Computed values

At the r2SCAN shifted to the HSE06 gap level, Ba2BiVO6 (Cmc2_1, #36) shows a real part of the refractive index for E ∥ a at 589 nm of 2.01, a b-axis refractive index at 589 nm of 1.94 and a refractive index nc at 589 nm of 2.07.